We ran HSE on a thin film exposing the (100) face of ordered Hf0.5Ti0.5C (slab thickness ca. 10 Å, Miller indices {110} in the underlying cubic lattice, Cr substitution at the outermost Ti positions) and found that its density of states N(E) averaged over approximately E_F ± 0.2 eV is 0.149 states/eV per atom, its spin polarization around the Fermi energy is 54.06 % and its largest atomic spin magnetic moment is 2.397 μ_B.